monoclinic intermetallic PtAu₃ (space group C2/m, monoclinic), neutral V_Au defect (site 2 of 3), supercell of 32 atoms, under platinum-rich conditions / PET-OMat-S (machine-learned potential) / energy of formation 0.8 eV
hexagonal W₂VCN₂ (space group P6̄m2, hexagonal), neutral Vac_V defect, 24-atom cell, μi = μi(pure element) / DFT (r2SCAN) / energy of formation 2.7 eV
hexagonal MoW₃S₆Se₂ (space group P6̄m2, hexagonal), neutral V_S defect (site 3 of 3), 36-atom cell, μi = μi(pure element) / hybrid DFT (HSE06) (remark: doubtful: it includes the strain energy of another functional's geometry) / energy of formation 3.2 eV
rhombohedral intermetallic Ti₂V₂W₃ (space group R3̄m, rhombohedral), neutral Vac_Ti defect, 28-atom cell, μi = μi(pure element) / SOGGA (remark: doubtful: it includes the strain energy of another functional's geometry) / energy of formation 3.5 eV
CaB2S4 (space group Cc), neutral Ca vacancy, 42-atom cell, from the pure elements / DFT (r2SCAN) / energy of formation 6.7 eV
tetragonal Ga₃InP₂As₂ (space group P4̄m2, tetragonal), neutral Ga_In defect, 32-atom cell, μi = μi(pure element) / r2SCAN+SOC / energy of formation -0.3 eV
orthorhombic intermetallic CaMg₂Rh (space group Pnma, orthorhombic), neutral V_Rh defect, 32-atom cell, μi = μi(pure element) / SCAN+rVV10 (remark: doubtful: it includes the strain energy of another functional's geometry) / energy of formation 1.9 eV
trigonal Ti₂NbSi₃C₆ (space group P3m1, trigonal), neutral Nb_Si defect (site 1 of 3), 48-atom cell, μi = μi(pure element) / r2SCAN+SOC / energy of formation 0.6 eV
Au4In3Sn2Sb (space group P3m1), neutral Au-on-In antisite (site 1 of 3), 30-atom cell, from the pure elements / DFT (PBEsol) / energy of formation 0.5 eV
TiCuAl6 (space group Cmmm), neutral C interstitial, 32-atom cell, from the pure elements / PET-OMAD-S (machine-learned potential) / energy of formation 1.6 eV
tetragonal iron germanide FeGe₂ (space group P4₂/mnm, tetragonal), neutral V_Fe defect, supercell of 24 atoms, under germanium-rich conditions / PET-OMat-S (machine-learned potential) / energy of formation 1.8 eV
monoclinic AlB₃P₃As (space group Pm, monoclinic), neutral V_As defect, 32-atom cell, μi = μi(pure element) / DFT (PBEsol) / energy of formation 2.2 eV
tetragonal Sn₂PbSSe₂ (space group I4/mmm, tetragonal), neutral V_Sn defect, 30-atom cell, μi = μi(pure element) / DFT-LDA (remark: doubtful: it includes the strain energy of another functional's geometry) / energy of formation 1.4 eV
TaRh7 (space group Fm-3m), neutral O interstitial, 32-atom cell, Rh-rich / hybrid DFT (HSE06) (remark: doubtful: it includes the strain energy of another functional's geometry) / energy of formation 0.2 eV
orthorhombic calcium tin sulfide Ca₂SnS₄ (space group Pbam, orthorhombic), neutral Hᵢ defect, 28-atom cell, μi = μi(pure element) / DFT (r2SCAN) / energy of formation 0.8 eV
LaFeAl11 (space group P-1), neutral H interstitial, 26-atom cell, from the pure elements / DFT (r2SCAN) / energy of formation 0.2 eV
CrPd5P (space group P4/mmm), neutral P-on-Cr antisite, 28-atom cell, from the pure elements / DFT-LDA / energy of formation -0.5 eV
monoclinic Al₄Ga₃BN₈ (space group Cm, monoclinic), neutral V_Al defect (site 3 of 3), 32-atom cell, μi = μi(pure element) / DFT (r2SCAN) (remark: doubtful: the cell, or its vacuum, may be too small for this result) / energy of formation 8.0 eV
HfPd3Ga2 (space group P-3m1), neutral Ga vacancy (next to 6 Hf and 8 Pd), 36-atom cell, from the pure elements / DFT (PBEsol) / energy of formation 2.1 eV
triclinic MnCl₂Br₂ (space group P1̄, triclinic), neutral V_Mn defect, 30-atom cell, μi = μi(pure element) / PET-OMat-S (machine-learned potential) (remark: doubtful: it includes the strain energy of another functional's geometry) / energy of formation 3.5 eV
V3RuRh4 (space group Amm2), neutral Ru vacancy, 32-atom cell, from the pure elements / hybrid DFT (HSE06) (remark: doubtful: it includes the strain energy of another functional's geometry) / energy of formation -0.3 eV
monoclinic tin silicide Sn₇Si₉ (space group Cm, monoclinic), neutral Sn_Si defect (site 2 of 9), supercell of 48 atoms, under silicon-rich conditions / DFT (PBEsol) / energy of formation -0.3 eV
monoclinic Hg₄Cd₂Se₃Te₃ (space group Cm, monoclinic), neutral V_Te defect (next to 1 Cd and 3 Hg), 36-atom cell, μi = μi(pure element) / DFT (r2SCAN) / energy of formation 1.5 eV
orthorhombic yttrium palladium sulfide Y₄PdS₂ (space group Cmcm, orthorhombic), neutral V_Pd defect, 28-atom cell, μi = μi(pure element) / r2SCAN+SOC (remark: doubtful: it includes the strain energy of another functional's geometry) / energy of formation 2.7 eV
orthorhombic tungsten ruthenium iridium oxide WRuIr₂O₈ (space group Cmm2, orthorhombic), neutral V_O defect (site 2 of 4), 24-atom cell, μi = μi(pure element) / r2SCAN+rVV10 (remark: doubtful: it includes the strain energy of another functional's geometry) / energy of formation 3.8 eV
monoclinic magnesium platinum silicide MgPt₂Si₂ (space group C2/m, monoclinic), neutral V_Pt defect, 30-atom cell, μi = μi(pure element) / MACE-MPA-0 (machine-learned potential) / energy of formation 2.3 eV
Ca2AgIn8 (space group P4/mmm), neutral Ag vacancy, 44-atom cell, from the pure elements / rev-vdW-DF2 (remark: doubtful: it includes the strain energy of another functional's geometry) / energy of formation 0.1 eV
elpasolite-type FeLiK₂F₆, neutral V_Fe defect, 40-atom cell, μi = μi(pure element) / hybrid DFT (HSE06) (remark: doubtful: it includes the strain energy of another functional's geometry) / energy of formation 14.7 eV
trigonal SnHf₂S₃Se₃ (space group P3m1, trigonal), neutral V_S defect (site 2 of 3), 63-atom cell, μi = μi(pure element) / PET-MAD-S 1.6+D3(BJ) (machine-learned potential) / energy of formation 2.3 eV
In3AlAs4 (space group Pm), neutral Al vacancy (site 1 of 2), 32-atom cell, from the pure elements / hybrid DFT (HSE06) (remark: doubtful: it includes the strain energy of another functional's geometry) / energy of formation 4.7 eV
trigonal Ga₃InTeSe₃ (space group P3m1, trigonal), neutral In_Te defect, 32-atom cell, μi = μi(pure element) / HSE06+D3(BJ) (remark: doubtful: it includes the strain energy of another functional's geometry) / energy of formation 3.0 eV
Li2YBiTe4 (space group P2/m), neutral Y vacancy, 32-atom cell, from the pure elements / DFT (PBEsol) (remark: doubtful) / energy of formation 6.1 eV